DFT results

| crystal | symmetry | system | method | remark | surface energy [J/m2] |
|---|---|---|---|---|---|
| PtZnF6 | R-3 | (01-12) surface plane | r²SCAN | - | 0.43 |
| KTeF5 | Pbcm | (100) surface plane | r2SCAN+rVV10 | - | 0.25 |
| K2HfSe3 | Cmc21 | (100) surface | r2SCAN+rVV10 | - | 0.30 |
| Ba3Zn2P4 | C2/m | (311) surface | r²SCAN | - | 0.58 |
| BiPdBa | Pnma | (101) surface plane | PBEsol | - | 0.45 |
| AlBa3O5 | I4/mcm | (112) surface plane | r²SCAN | - | 0.71 |
| Ni6O7 | P-1 | (-121) surface plane | r²SCAN | - | 1.04 |
| Cu8Ge3 | C2/m | (31-2) surface plane | r²SCAN | - | 0.96 |
| TiHfSb | I4/mmm | (001) surface plane | r²SCAN | - | 1.44 |
| CdNd2Sb4 | P-4m2 | (111) surface plane | r2SCAN+rVV10 | perhaps lowered by a distortion | 0.81 |
| LaZnSbO | P4/nmm | (103) surface | r2SCAN+rVV10 | may be polar | 0.89 |
| Al3CuMn2 | Cmmm | (100) surface plane | r²SCAN | - | 1.67 |